DFT results

We ran PBEsol on Li3Cl2At in Imm2 and found that its Debye temperature from elastic constants is 155.3 K.
We ran PBEsol on CuAuSi in F-43m and found that its Debye temperature from elastic constants is 236.0 K.
We ran GAM on Pb2Cs2O3 in R-3m and found that its Debye temperature from elastic constants is 156.2 K.
When ScBi2O4F in C2/m is calculated with PBEsol, the Debye temperature from elastic constants is 305.6 K.
When InKCs2Br2Cl2 in P2/m is calculated with PET-OMAD-S (machine-learned potential), the Debye temperature from elastic constants is 136.6 K.
When Ga4AlP5 in Imm2 is calculated with GFN1-xTB (tight binding), the Debye temperature from elastic constants is 396.7 K.
We ran PBEsol on YIn2Sc3N6 in P2/m and found that its Debye temperature from elastic constants is 633.0 K.
When V2Al5Zn in Cmmm is calculated with MACE-MPA-0 (machine-learned potential), the Debye temperature from elastic constants is 545.4 K.
When Cs5AgI4 in I4/mmm is calculated with PBEsol, the Debye temperature from elastic constants is 90.97 K.
We ran r2SCAN on ZnCuIrBa in R3m and found that its Debye temperature from elastic constants is 203.8 K.
When ordered Mg0.25Hg0.75S in I-42m is calculated with PBEsol, the Debye temperature from elastic constants is 183.6 K.
When beta-Y2Si2O7 in C2/m is calculated with PBEsol, the Debye temperature from elastic constants is 545.3 K.